Simulation summary

Q: What does r2SCAN give for the H_i–S_Ru defect pair in Ru (space group P63/mmc) (96-atom host supercell, defects separated by 3.71 Å, no host atom adjacent to both, 6 ruthenium atoms next to the hydrogen)?
A: The displacement of S off the lattice site is 0.48 Å.